Calculated properties

Calculations on the (11-22) surface of Zr6ON in P-31c, #163 with r2SCAN meta-GGA yield a work function of 3.69 eV.
Calculations on the (111) surface of scandium digermanide (ScGe2) in Cmcm, #63 with DFT-LDA yield a work function of 4.30 eV.
With r2SCAN meta-GGA, we obtain for the (110) surface of Heusler Fe2TiGa a work function of 4.35 eV.
With r2SCAN+rVV10, we obtain for the (110) surface of BiNiTe in Pmn21, #31 (nonmagnetic calculation) a work function of 4.51 eV.